Calculated properties

Within DD-RSH-CAM, Sb substituting for Si in BaCa2MgSi2O8 (P-3) (1 in 6) (remark: doubtful) is found to have a computed widest band gap in the vicinity of the Fermi level of 3.835 eV.
Antimony at the silicon position (SbSi) in gittinsite (CaZrSi2O7) (1 in every 6 substituted) was studied in N12-SX, where its computed widest band gap in the vicinity of the Fermi level equals 2.399 eV, its computed gap between the highest occupied and lowest unoccupied levels equals 1.896 eV, its net spin magnetization integrated over the cell equals 1 μB and its maximum local spin moment equals 0.366 μB.
The neutral bismuth self-interstitial (Bi_{i}) in LiSrBi (Pnma) (24-atom supercell) was studied in MVS, where its computed widest band gap in the vicinity of the Fermi level equals 0.291 eV and its computed gap between the highest occupied and lowest unoccupied levels equals 0.000 eV.
Experiment gives Ga2O3 (R-3c) a band gap of 5.1 eV (α, corundum). Within PBEsol+D3, alpha-Ga2O3 (R-3c) is found to have a computed widest band gap in the vicinity of the Fermi level of 2.757 eV and a computed gap between the highest occupied and lowest unoccupied levels of 2.757 eV.
In the lab, undoped SiO2 (α-quartz, P3121) shows a band gap of 8.9 eV. Within PBEsol+D3(BJ), Cd substituting for Si in SiO2 (I-42d) (1 in 16) is found to have a computed widest band gap in the vicinity of the Fermi level of 4.935 eV and a computed gap between the highest occupied and lowest unoccupied levels of 0.000 eV.
Within HSE06, a neutral chromium vacancy (VCr) in BiCrF6 (R-3) (32-atom supercell) is found to have a computed widest band gap in the vicinity of the Fermi level of 3.843 eV, a computed gap between the highest occupied and lowest unoccupied levels of 0.684 eV, a net spin magnetization integrated over the cell of 6 μB and a maximum local spin moment of 2.740 μB.
Within r²SCAN, a neutral scandium vacancy (VSc) (site 2 of 2) in Sc4In3N7 (Immm) (28-atom supercell) is found to have a computed widest band gap in the vicinity of the Fermi level of 1.560 eV and a computed gap between the highest occupied and lowest unoccupied levels of 0.000 eV.
When undoped Si (Si24, Cmcm) is measured, the band gap is 1.35 eV (quasi-direct). Within HSE06, niobium at a substitutional site (NbSi) (site 2 of 3) in open-framework Si (Si24) (Cmcm) (1 in every 36 substituted) is found to have a computed widest band gap in the vicinity of the Fermi level of 0.717 eV, a computed gap between the highest occupied and lowest unoccupied levels of 0.717 eV, a net spin magnetization integrated over the cell of 1 μB and a maximum local spin moment of 0.664 μB.